cadmium impurity at the (10-12)[1-210] symmetric tilt boundary in hexagonal close-packed titanium, replacing Ti at the most compressed boundary site, coverage of one solute atom per 0.81 nm² | r2SCAN meta-GGA (remark: this method missed its lab check; the host has moments that may be an artifact) | ΔE_seg (bulk Ti substitutional reference, negative = exothermic segregation): -0.08 eV